DFT results

compound & symmetry & theory & remark & ω_max(Γ) [1/cm] \\
\hline
Ag2LiSbS4 & I-42m & WC & without LO-TO splitting & 362 \\